Computed values

[HSE06] NbFe2In (Fm-3m): formation energy = 0.48 eV/atom